According to LDA on r²SCAN+rVV10 geometries, a freestanding (001)-oriented tetragonal Hf0.5Zr0.5O2 (P42/nmc) thin film with a thickness of 6 cation layers (indexed using lattice parameters 3.6, 3.6 and 5.2 Å, alternating planes of hafnium and zirconium, uptake of 1 H2O per 26 Å² cell on each face) (remark: not checked against measurements) has a parent-crystal ΔE vs. bulk monoclinic (P21/c) of 84.5 meV per cation. At the harmonic transition-state theory on RPBE//rev-vdW-DF2 level, the reaction Ni(EtCp)* → Ni(cyclo[C(CHCH3)CHCHCHCH])* + H* on Si-terminated NiSi2(111) (remark: a bond is so stretched that an adsorbate may be little more than its pieces) shows a log10 of the reverse rate coefficient in s⁻¹ per surface site at 300 °C, for unit coverages of the reacting species of 6.4. According to r2SCAN meta-GGA, an O vacancy in an m-HfO2(001) stack contacted on both sides by TaC(001) electrodes (interface 2, m-HfO2 side, 4.7 Å from the electrode's surface plane, site bonded to 3 Hf, 7.5×10¹³ /cm²) (remark: one site in one model) has a number of electrons donated to the metal gate by the defect, Bader partitioning of 0.46 and a d_min(Hf–Hf) across the vacancy of 3.39 Å. According to HSE06-D3(BJ)//r²SCAN+rVV10, the reaction AlBr* + F* + HBr(g) → AlBr2* + HF(g) at a top Al atom (originally bonded to 3 O and 3 F) on fluorinated α-Al2O3(0001) with 15.3×10¹⁴ F/cm² (1.37 nm^2 surface supercell) (remark: not checked against measurements; a state may be metastable) has a ΔE_uptake of the ligand of 1.49 eV. At the r²SCAN-D4//ωB97X-D3(BJ) level, gaseous SeCl4 (name: selenium tetrachloride) (remark: not checked against measurements) shows a vertical IE of 10.25 eV, an adiabatic IP (cation fragments into a weakly bound complex) of 9.87 eV, a VEA of 2.07 eV and an anion VDE of 4.53 eV. At the harmonic transition-state theory on rev-vdW-DF2 level, the elementary step CH2C* → CHC* + H* on the Al-terminated (110) surface of γ-TiAl (remark: this method missed its lab check on barriers) shows a log10 of the forward rate constant in s⁻¹ at 200 °C of 7.4, a log10 of the forward rate constant in s⁻¹ at 300 °C of 8.3, a log10 of the forward rate constant in s⁻¹ at 400 °C of 8.9 and a log10 of the reverse rate coefficient in s⁻¹ per surface site at 300 °C, for unit coverages of the reacting species of 3.6. At the LAK on r²SCAN geometries level, an O atom (bonded to 1 In, 1 Ga and 1 Zn; 1.50 Å from the defect) at an O vacancy holding two H (charge +2; as one H on metal and a hydroxyl; the missing O was bonded to 2 In and 2 Ga; nearest metals Ga at 1.8 Å, Ga at 2.2 Å, In at 2.4 Å, In at 2.5 Å and Zn at 3.5 Å) in amorphous mixed oxide of indium, gallium and zinc in the atomic proportions 4:2:3 (remark: such values missed their lab check; a learned potential made the glass) shows a ¹⁷O C_Q of 3.66 MHz. According to ωB97M-V//ωB97X-D3(BJ), the gas-phase dissociative ionization e⁻ + IrCp(CO)(PMe3) → Ir(CO)(PMe3) + Cp⁺ + 2 e⁻ (remark: not checked against measurements) has a thermodynamic threshold energy at 0 K of 12.27 eV. According to detailed balance with unit sticking on RPBE//rev-vdW-DF2, CH3NC(CH3)NCH2* on Ru(10-11) (remark: the same calculation in rev-vdW-DF2 missed its lab check on binding energies) has a log10(kd/s⁻¹) for desorption at 200 °C of -3.1, a log10(kd/s⁻¹) for desorption at 300 °C of 0.7 and a log10(kd/s⁻¹) for desorption at 400 °C of 3.4. At the rev-vdW-DF2 level, MoF6 on Mo(110) with 10.7 preadsorbed H atoms per nm² (cell cross-section 1.12 nm^2) (remark: a bond is so stretched that an adsorbate may be little more than its pieces; an adsorbed state may be short-lived; a ligand has nearly left the adsorbed molecule) shows a Bader charge on the adsorbate (net) of -1.90 e, an adsorption-induced work function change of 0.91 eV and a highest adsorbate normal-mode frequency (harmonic approximation) of 649 1/cm. At the transition-state theory with Eckart tunneling on r²SCAN-D4//ωB97X-D3(BJ) level, the gas-phase reaction WCl5 + Si(OH)(OSiH3)3 → W(OH)Cl4 + SiCl(OSiH3)3 (second reactant: a molecular model of a lone silanol; surface modeled: silica) (remark: not checked against measurements; strong spin-orbit coupling is left out) shows a base-10 logarithm of the limiting high-pressure rate constant k∞ in cm³ molecule⁻¹ s⁻¹ at 100 °C of -22.2, a base-10 logarithm of the limiting high-pressure rate constant k∞ in cm³ molecule⁻¹ s⁻¹ at 200 °C of -21.2, a base-10 logarithm of the limiting high-pressure rate constant k∞ in cm³ molecule⁻¹ s⁻¹ at 300 °C of -20.5 and a base-10 logarithm of the limiting high-pressure rate constant k∞ in cm³ molecule⁻¹ s⁻¹ at 400 °C of -20.0. According to harmonic transition-state theory on rev-vdW-DF2, SiClN(CH3)2_ad → N(CH3)2_ad + SiCl_ad on ZrSi2(021) (Si-term., c < a < b) (remark: this method missed its lab check on barriers) has a log10 of the forward rate constant in s⁻¹ at 200 °C of 9.5, a log10 of the forward rate constant in s⁻¹ at 300 °C of 10.2, a log10 of the forward rate constant in s⁻¹ at 400 °C of 10.6 and a log10 of the reverse rate coefficient in s⁻¹ per surface site at 300 °C, for unit coverages of the reacting species of 2.7. According to r²SCAN+rVV10, the etch step (*Ge)2SiCl2 + HCl(g) → (*Ge)SiCl3 + *GeH (HCl breaking the Si-Ge back bond; once the site has reacted with 1 Cl2; Ge in place of two of the site's Si neighbours) on Si(100)-(2×1), with one Cl on each dimer atom (1.18 nm² cell) (remark: this method missed its lab check on barriers; a lower path may exist; includes the strain of a crowded layer) has an energy barrier from the adsorbed state of 1.86 eV, an energy of the TS referenced to the separated reactants of 1.68 eV, a reverse barrier of 1.76 eV and an overall activation energy, taken as the largest climb from any state to a later one of 1.86 eV. According to transition-state theory on HSE06-D3(BJ)//r²SCAN+rVV10, the etch step (*N)2(*NH)SiF + HF(g) → (*N)2SiF2···*NH2 (HF adding across the Si-N back bond (to *NH)) on β-Si3N4(0001) slab covered with 6.0 F/nm² and 6.0 NH/nm² (supercell cross-section 1.50 nm²) (remark: r2SCAN+rVV10 missed its lab check on barriers) has a log10(r/s⁻¹) for barrier crossing per vacant site from the gas at 1 Torr and 25 °C of -15.7, a log10(r/s⁻¹) for barrier crossing per vacant site from the gas at 1 Torr and 250 °C of -8.0, a log10(r/s⁻¹) for barrier crossing per vacant site from the gas at 1 Torr and 600 °C of -3.9 and a log10 of the rate constant in s⁻¹ for reaction from the adsorbed state at 25 °C of -9.2. According to DD-r²SCAN, F on O's site next to Ti on Hf's site in HfO2 (Pca21) (in its lowest form at each charge) (remark: not checked against measurements) has a relaxation volume of the defect with charge -1, electron chemical potential at the VBM of 3.0 Å^3 and a relaxation volume for q = -1, EF at the CBM of 1.2 Å^3. At the HSE06 hybrid DFT level, an In vacancy with added 3 H near the interface of amorphous Al2O3 on amorphous In3GaZn2O8 (2.3 Å into the amorphous In3GaZn2O8 from interface 1) (remark: one site in one model; shallow levels aren't counted) shows a q(EF = E_VBM), a-In3GaZn2O8 of 4 e and a q(EF = E_CBM), a-In3GaZn2O8 of 0.00 e.